At the HSE12s level, Sn1 Te2 Y3 (No. 15) shows a near-Fermi-level density of states (DOS, window half-width ≈ 0.4 eV) of 0.277 states/eV per atom. According to revTPSS, the S(Se)^{0} defect (site 1 of 2) in Cd4 S1 Se2 Te1 (No. 160) (32-atom supercell, referenced to the pure elements) (remark: doubtful: it includes the strain energy of another functional's geometry) has a ΔE_f of 0.01 eV. At the r²SCAN level, the Ga(Cd) defect (site 3 of 3) in Cd6 Cu1 In1 O8 (No. 111) (1 in every 12 substituted) (remark: doubtful) shows a spin polarisation near the Fermi level of -17.23 %. At the MACE-MPA-0 (machine-learned potential) level, Au1 In1 Ni2 Sb1 (No. 156) shows a B_0 of 106 GPa.